Simulation summary

Task: estimate the optPBE-vdW result for the (110) surface of VPt4Pd2 in C2/m (10.5 Å film).
Answer: mean density of states in a window of roughly ±0.2 eV centred on EF 0.904 states/eV per atom

Task: estimate the DFT-r2SCAN result for the (101) tetragonal Ca4PtAu surface in P4/mmm (4.0 Å film).
Answer: mean density of states in a window of roughly ±0.2 eV centred on EF 0.679 states/eV per atom

Q: What does DFT-HSE06 give for the (100) tetragonal Ni7GaP2 surface in I4/mmm (5.4 Å film)?
A: The mean density of states in a window of roughly ±0.2 eV centred on EF is 0.258 states/eV per atom.

Task: estimate the DFT-PBEsol result for a slab model of the (0001) surface of Fe2Al (about 10 Å thick ({111} on the underlying cubic axes)).
Answer: mean density of states in a window of roughly ±0.2 eV centred on EF 0.557 states/eV per atom, spin polarisation near the Fermi level -16.79 % and maximum local spin moment 2.372 μ_B